Calculated properties

amorphous InGaZnO4 of low density (5.24 g/cm³), O atom (of a hydroxyl; neighbours Ga at 1.84 Å (which has 4 O), Zn at 2.00 Å (4 O); H at 0.982 Å; 0.98 Å from the defect) at interstitial H (charge +1; as a hydroxyl; nearest metals Ga at 2.3 Å, Zn at 2.6 Å, Zn at 2.8 Å, Ga at 3.3 Å and In at 3.5 Å) by r2SCAN with a full core hole (remark: such values missed their lab check; a learned potential made the glass) -> O K-edge XAS onset shift vs. the same atom in the defect-free structure 1.84 eV, ΔE<sub>centroid</sub> (O K-edge XAS, relative to the same atom without the defect) 0.91 eV
amorphous ternary oxide containing indium and zinc in a mole ratio of 1 to 3, O atom (neighbours Zn at 1.96 Å (which has 4 O), In at 2.18 Å (6 O), In at 2.26 Å (6 O), In at 2.38 Å (6 O); 3.27 Å from the defect) at an O vacancy (charge 0; the missing O was bonded to 1 In and 3 Zn; nearest metals Zn at 1.8 Å, Zn at 1.8 Å, Zn at 1.8 Å, In at 2.2 Å and Zn at 3.1 Å) by LAK with a full core hole on r2SCAN geometries (remark: such values missed their lab check; a learned potential made the glass; includes a lasting rearrangement of the glass) -> O K-edge XAS onset shift vs. the same atom in the defect-free structure -0.54 eV, ΔE<sub>centroid</sub> (O K-edge XAS, relative to the same atom without the defect) 0.11 eV
amorphous In-Ga oxide (In:Ga = 3:1), O atom (of a hydroxyl; neighbours In at 2.13 Å (which has 6 O), Ga at 2.20 Å (5 O), In at 2.25 Å (5 O); H at 0.972 Å; 0.97 Å from the defect) at interstitial H (charge +1; as a hydroxyl; nearest metals In at 2.8 Å, Ga at 2.9 Å, In at 2.9 Å, In at 3.1 Å and In at 3.1 Å) by LAK with a full core hole on r2SCAN geometries (remark: such values missed their lab check; a learned potential made the glass; includes a lasting rearrangement of the glass) -> O K-edge XAS onset shift vs. the same atom in the defect-free structure 2.19 eV, ΔE<sub>centroid</sub> (O K-edge XAS, relative to the same atom without the defect) 0.83 eV
non-crystalline In–Ga–Zn oxide with [In]:[Ga]:[Zn] = 3:1:1, O atom (neighbours In at 2.09 Å (which has 5 O), In at 2.17 Å (5 O), In at 2.19 Å (5 O); 2.44 Å from the defect) at an O vacancy (charge +2; the missing O was bonded to 4 In; nearest metals In at 2.3 Å, In at 2.4 Å, In at 2.5 Å, In at 2.6 Å and In at 3.6 Å) by r2SCAN with a full core hole (remark: such values missed their lab check; a learned potential made the glass) -> O K-edge XAS onset shift vs. the same atom in the defect-free structure -0.31 eV, ΔE<sub>centroid</sub> (O K-edge XAS, relative to the same atom without the defect) -0.26 eV
non-crystalline In–Ga–Zn oxide with [In]:[Ga]:[Zn] = 1:3:2, O atom (neighbours Ga at 1.91 Å (which has 4 O), Ga at 1.95 Å (4 O), Zn at 2.01 Å (4 O), In at 2.29 Å (5 O); 2.62 Å from the defect) at an O vacancy (charge 0; the missing O was bonded to 2 In, 1 Ga and 1 Zn; nearest metals In at 1.4 Å, Ga at 1.6 Å, In at 2.5 Å, Zn at 2.6 Å and Ga at 3.7 Å) by r2SCAN with a full core hole (remark: such values missed their lab check; a learned potential made the glass) -> O K-edge XAS onset shift vs. the same atom in the defect-free structure -0.43 eV, ΔE<sub>centroid</sub> (O K-edge XAS, relative to the same atom without the defect) -0.18 eV
non-crystalline In–Ga–Zn oxide with [In]:[Ga]:[Zn] = 2:1:1, O atom (neighbours Ga at 1.84 Å (which has 4 O), Zn at 2.19 Å (4 O), In at 2.26 Å (5 O), In at 2.35 Å (5 O); 2.91 Å from the defect) at an O vacancy (charge 0; the missing O was bonded to 2 In, 1 Ga and 1 Zn; nearest metals Ga at 1.7 Å, In at 2.0 Å, In at 2.2 Å, Zn at 2.2 Å and Zn at 3.1 Å) by r2SCAN with half a core hole (remark: such values missed their lab check; a learned potential made the glass; it may ionize in a larger cell) -> O K-edge XAS onset shift vs. the same atom in the defect-free structure -0.30 eV, ΔE<sub>centroid</sub> (O K-edge XAS, relative to the same atom without the defect) 0.01 eV
non-crystalline In–Ga–Zn oxide with [In]:[Ga]:[Zn] = 1:2:1, O atom (neighbours Ga at 1.85 Å (which has 4 O), Ga at 1.85 Å (4 O), Ga at 2.04 Å (6 O); 2.68 Å from the defect) at an O vacancy (charge +2; the missing O was bonded to 2 In and 1 Ga; nearest metals In at 2.4 Å, Ga at 2.6 Å, Ga at 2.8 Å, In at 3.0 Å and Ga at 3.2 Å) by LAK with a full core hole on r2SCAN geometries (remark: such values missed their lab check; a learned potential made the glass) -> O K-edge XAS onset shift vs. the same atom in the defect-free structure 0.21 eV, ΔE<sub>centroid</sub> (O K-edge XAS, relative to the same atom without the defect) -0.15 eV
amorphous Ga2O3, O atom (neighbours Ga at 1.87 Å (which has 4 O), Ga at 1.91 Å (4 O), Ga at 1.94 Å (4 O); 2.06 Å from the defect) at an O vacancy (charge +2; the missing O was bonded to 3 Ga; nearest metals Ga at 1.9 Å, Ga at 2.0 Å, Ga at 2.1 Å, Ga at 2.7 Å and Ga at 2.9 Å) by r2SCAN with half a core hole (remark: such values missed their lab check; a learned potential made the glass) -> O K-edge XAS onset shift vs. the same atom in the defect-free structure -0.33 eV, ΔE<sub>centroid</sub> (O K-edge XAS, relative to the same atom without the defect) -0.35 eV
non-crystalline In–Ga–Zn oxide with [In]:[Ga]:[Zn] = 10:1:1, O atom (neighbours In at 2.09 Å (which has 5 O), In at 2.13 Å (4 O), Zn at 2.17 Å (4 O), In at 2.39 Å (5 O); 1.39 Å from the defect) at an O vacancy (charge +2; the missing O was bonded to 4 In; nearest metals In at 2.1 Å, In at 2.4 Å, In at 2.6 Å, In at 2.6 Å and Zn at 3.4 Å) by r2SCAN with half a core hole (remark: such values missed their lab check; a learned potential made the glass) -> O K-edge XAS onset shift vs. the same atom in the defect-free structure 0.00 eV, ΔE<sub>centroid</sub> (O K-edge XAS, relative to the same atom without the defect) -0.99 eV
amorphous In-Ga-Zn oxide (In:Ga:Zn = 1:1:4), O atom (neighbours Ga at 1.84 Å (which has 3 O), Zn at 1.96 Å (4 O), In at 2.07 Å (6 O); 3.0 Å from the defect) at an O vacancy (charge 0; the missing O was bonded to 1 Ga and 2 Zn; nearest metals Zn at 1.5 Å, Ga at 1.6 Å, Zn at 1.8 Å, Zn at 3.4 Å and In at 3.6 Å) by r2SCAN with half a core hole (remark: such values missed their lab check; a learned potential made the glass) -> O K-edge XAS onset shift vs. the same atom in the defect-free structure -0.85 eV, ΔE<sub>centroid</sub> (O K-edge XAS, relative to the same atom without the defect) 0.07 eV
amorphous In-Ga-Zn oxide (In:Ga:Zn = 2:1:2), O atom (neighbours Ga at 1.93 Å (which has 4 O), Zn at 1.98 Å (4 O), Zn at 1.99 Å (5 O), In at 2.17 Å (6 O); 2.52 Å from the defect) at an O vacancy (charge 0; the missing O was bonded to 1 In, 1 Ga and 2 Zn; nearest metals Zn at 1.5 Å, Ga at 1.7 Å, In at 1.9 Å, Zn at 2.6 Å and Zn at 3.6 Å) by r2SCAN with half a core hole (remark: such values missed their lab check; a learned potential made the glass) -> O K-edge XAS onset shift vs. the same atom in the defect-free structure -0.64 eV, ΔE<sub>centroid</sub> (O K-edge XAS, relative to the same atom without the defect) -0.10 eV
non-crystalline In–Ga–Zn oxide with [In]:[Ga]:[Zn] = 1:1:2, O atom (of a hydroxyl; neighbours Zn at 2.14 Å (which has 5 O), In at 2.18 Å (6 O), In at 2.37 Å (6 O); H at 0.967 Å; 0.97 Å from the defect) at interstitial H (charge +1; as a hydroxyl; nearest metals Zn at 2.5 Å, Zn at 2.6 Å, In at 2.7 Å, In at 2.8 Å and Ga at 2.9 Å) by r2SCAN with half a core hole (remark: such values missed their lab check; a learned potential made the glass; includes a lasting rearrangement of the glass) -> O K-edge XAS onset shift vs. the same atom in the defect-free structure 2.12 eV, ΔE<sub>centroid</sub> (O K-edge XAS, relative to the same atom without the defect) 1.49 eV